DFT results

When monoclinic Se6 Sn2 Ti1 (space group C2/m, monoclinic) (-3% biaxial strain in the (001) plane) is calculated with rVV10, the lowest optical phonon at the zone centre (negative if imaginary) is 32.50 cm⁻¹.

We ran DFT-PBEsol on orthorhombic C3 Nb1 Ru1 W1 (space group Amm2, orthorhombic) and found that its calculated band gap is 0.0 eV.